Formula & Space group & System & Functional & Remark & Result \\
\hline
gas-phase dissociation GeMe2Cl2 → GeMeCl2 + CH3 & - & - & B2GP-PLYP-D3(BJ)//ωB97X-D3(BJ) & not checked against measurements & bond dissociation energy (BDE) at 0 K 3.35 eV \\
monoclinic hafnium(IV) oxide & #14 & Li$_\text{Hf}$ center, charge -2, spin 1/2, about C1 symmetry, nucleus: Hf with 7 O at 2.03 to 2.22 Å, 2.14 Å from the atom with the most spin & hybrid DFT (HSE06) & this charge is never the stable one; the isotropic part lacks core polarization & principal component of A(¹⁷⁷Hf) with the smallest absolute value -20.3 MHz; principal component of A(¹⁷⁷Hf) with the second-largest magnitude -20.8 MHz; principal component of A(¹⁷⁷Hf) with the largest absolute value -23.2 MHz \\
MoAl$_5$ & #167 & molybdenum-on-aluminum-site plus aluminum monovacancy pair & RPBE & the same calculation in r2SCAN missed its lab check on diffusion in compounds & basal-plane migration energy 1.54 eV; sum of defect formation energy and basal-plane migration barrier, stoichiometric crystal at 300 °C 4.49 eV; diffusion barrier within the basal plane with the lowest metastable state along the pathway as the energy zero 1.18 eV; migration energy E$_m$ (∥ c) 2.04 eV; Q∥c (formation plus migration), stoichiometric crystal at 300 °C 4.99 eV; migration barrier along the c axis relative to the lowest metastable state on the path 1.71 eV \\
aqueous Ga-N bond-breaking reaction between HCl and the [Ga(OH)$_3$-NH$_2$]⁻ cluster model of GaN in caustic solution & - & with 3 extra waters treated explicitly, 1 mol L⁻¹ preassembled etchant, metal first coordinates the incoming group & ωB97M-V/SMD//B3LYP-D4 & this method missed its lab check; the change with temperature is unreliable; the metal has fewer neighbors than in many solids, so may react far more easily than its film; the metal may hold too few waters; ωB97M-V's barriers on metals are below measured ones & Gibbs free energy barrier at 80 °C (largest rise from the reactants or any preceding minimum) 31.4 kJ mol⁻¹; log₁₀(k$_{TST}$/s⁻¹) per bond (80 °C, [preassociated etchant] = 1 M) 8.2 \\
O-site vacancy in 5:1 In:Zn amorphous oxide (cation atomic ratio) & - & structure 1, 174 atoms per cell & r2SCAN + transition-state theory & a learned potential made the glass; not checked against measurements & log10(D [cm²/s]) (q = +2, T = 100 °C) -19.0; log10(D [cm²/s]) (q = +2, T = 200 °C) -15.5; log10(D [cm²/s]) (q = +2, T = 300 °C) -13.2; log10(D [cm²/s]) (q = +2, T = 400 °C) -11.6 \\
strontium–palladium neutral-atom pair in isolation & - & ΔE = E$_{pair}$ − ΣE_atom, lowest electronic state identified & scalar-relativistic Hartree-Fock & not checked against measurements & energy relative to the separated atoms at R = 0.7 Å 870.6 eV; energy relative to the separated atoms at R = 0.8 Å 530.1 eV; energy relative to the separated atoms at R = 0.9 Å 319.6 eV; energy relative to the separated atoms at R = 1 Å 194.8 eV; energy relative to the separated atoms at R = 1.1 Å 121.2 eV; energy relative to the separated atoms at R = 1.2 Å 76.74 eV \\
tetragonal (P42/nmc) ZrO$_2$ doped with 3.12 at.% Ti (cation basis) & - & fully relaxed, single Zr$_{31}$TiO$_{64}$ SQS & hybrid DFT (HSE06) & not checked against measurements & calculated bandgap (counting any defect levels) 5.30 eV \\
alpha-quartz SiO2 & P3221 & B on Si's site next to N on O's site, charge 0, spin 1, about C1 symmetry, nucleus: O with 2 Si at 1.59 to 1.62 Å, 2.63 Å from the atom with the most spin & hybrid DFT (HSE06) & the ground state is unsure; HSE06, which gave the structure, may spread the hole too far & ¹⁷O principal hyperfine coupling constant (smallest in magnitude) -4.33 MHz; principal component of A(¹⁷O) with the second-largest magnitude -5.25 MHz; largest-magnitude principal value of the ¹⁷O hyperfine tensor -12.0 MHz; core-polarization contribution to the ¹⁷O isotropic hyperfine coupling constant 1.98 MHz \\
the gas-phase ion-pair formation e⁻ + HfF2(NH2) → HfF(NH2)⁺ + F⁻ + e⁻ & - & - & ωB97M-V//ωB97X-D3(BJ) & not checked against measurements & thermodynamic threshold (T = 0 K) 10.30 eV \\
nickel–zinc neutral-atom pair in isolation & - & head-on impact, CM-frame energies, lowest electronic state obtained & scalar-relativistic r2SCAN & not checked against measurements & apsis of the collision at 1000 eV 0.538 Å; apsis of the collision at 3000 eV 0.3833 Å \\
O interstitial in an W(110)/amorphous Al$_2$O$_3$/W(110) stack & - & interface 1, 3.5 Å on the electrode side, density per area 8.8×10¹³ cm⁻² & DFT-PBEsol & one site in one model; not checked against measurements & formation energy with E$_F$ at the electrode Fermi level, relative to O$_2$ molecules 0.08 eV \\
bare Ru(0001) & - & reaction C4H7O2* → C4H7O* + O* at a full inhibitor layer of butanoic acid (bound by nPrCOOH → C4H7O2* + ½ H2; 6.3 per nm²), 1.57 nm² cell & r2SCAN+rVV10 & this method missed its lab check on layers' densities and losses; the products may lie far above their lowest places & E$_{rxn}$, adsorbed final state 1.13 eV \\
zinc monosulfide & #216 & anti-phase boundary on the (110) plane, translated along the interface relative to the ideal geometry & DFT (r2SCAN) & not checked against measurements & planar fault energy 2539 mJ/m² \\
a (100) superlattice of rutile TiO2 and GeO2 & - & 3 and 3 cation planes in turn, stress-free, space group P2/m & DFT-PBEsol & not checked against measurements & min. optical phonon freq. at Γ (36 atoms/cell, no NAC) 72 cm⁻¹; maximum optical phonon frequency at Γ (36-atom cell, LO–TO splitting neglected) 802 cm⁻¹ \\
amorphous oxide with a metal composition of In:Ga:Zn = 10:1:1 & - & In atom (bonded to 7 O; to 6 O without the defect; 3.34 Å from the defect) at interstitial H (charge -1; as a hydroxyl; nearest metals In at 2.6 Å, In at 2.7 Å, In at 2.7 Å, In at 2.8 Å and In at 2.9 Å) & DFT (r2SCAN) & such values missed their lab check, which had only other elements; a learned potential made the glass; it may ionize in a larger cell; metals trap two of the electrons, and in HSE06 such forms are almost never as stable as charge +1 & ¹¹⁵In C_Q 136 MHz; asymmetry η$_Q$ of the quadrupole coupling tensor 0.62 \\
4H-carborundum & - & F$_\text{C}$ center, C k-site, spin moment 1 μB at q = 0, 0 μB at q = -1, not the ground-state structure at q = -1 but a metastable one & HISS & this method missed its lab check & (-1/0) level relative to the valence band maximum 3.54 eV; (-1/0) level's depth below the conduction band minimum 0.14 eV \\